Calculated properties

| Formula | Symmetry | Method | Total magnetic moment per atom [μB/atom] |
|---|---|---|---|
| Ir2VSn | I4/mmm | r2SCAN | 0.00 |
| trigonal Hg7Tl2 | #162 | r²SCAN+rVV10 | 0.00 |
| Rh2Sb | Pnma | r2SCAN | 0.00 |
| Y2Pd5Ga5 | Pmmm | r2SCAN | 0.00 |